Crystal & Space group & System & Functional & Result \\
\hline
C7H13Cl2N & P212121 & at 0.5 GPa & r2SCAN+D3(BJ) & calculated Eg 5.42 eV \\
Ti4CoNi3Si4 & No. 6 & - & r2SCAN & density of states within about 0.4 eV of the Fermi energy 0.608 states/eV per atom \\